DFT results

We ran PBEsol+D3(BJ) on Zn substituting for Mg in Li2CaMgCl6 [R3] (1 in 4) (remark: doubtful: it includes the strain energy of another functional's geometry) and found that its substitution energy is 2.58 eV. We ran HSE06 hybrid DFT on a neutral Co vacancy defect (next to 8 Co and 4 Pd) in tetragonal Co3Pd [P4/mmm] (32-atom cell) (remark: doubtful: the run may have ended in a false, metastable or unconverged electronic or spin state) and found that its total spin magnetic moment of the cell is 50.07 μ_B and its max. atomic spin moment ms is 2.316 μ_B. When a free-standing 2D crystal of trigonal PbClI [P3m1] (2 layers) is calculated with HSE06+BSE, the binding energy Eb of the lowest-energy direct exciton is 0.553 eV and the EX (lowest bright state) is 3.200 eV. We ran DFT-LDA on a (100)-oriented tetragonal USbS surface [P4/nmm] (8.0 Å film) and found that its DOS within ~0.2 eV of EF is 2.249 states/eV per atom, its spin polarization P close to the Fermi level is 78.38 % and its max. atomic spin moment ms is 1.932 μ_B.